Computed values

- TiZr₂N₃ (space group P2₁/m): SevenNet-0 (machine-learned potential) E_form -1.70 eV per atom
- BaPb2Sb2 (space group Cmc21): SCAN (remark: doubtful: it includes the strain energy of another functional's geometry) E_form -0.46 eV per atom
- Sn₂In₂Pd₃Co₃ (space group Pmm2): PET-OMat-S (machine-learned potential) E_form -0.10 eV per atom
- Re₂W₂ZrHf (space group Imm2): PBE (remark: doubtful: it includes the strain energy of another functional's geometry) E_form -0.27 eV per atom
- ZrSiC2 (space group P63mc): r2SCAN E_form -0.10 eV per atom
- TiSiO4 (space group I41md): SevenNet-0+D3(BJ) (machine-learned potential) E_form -2.86 eV per atom
- PtTaS₄ (space group P2/m): optB86b-vdW (remark: doubtful: it includes the strain energy of another functional's geometry) E_form -0.72 eV per atom
- ZrOS (space group F-43m): PBE E_form -1.84 eV per atom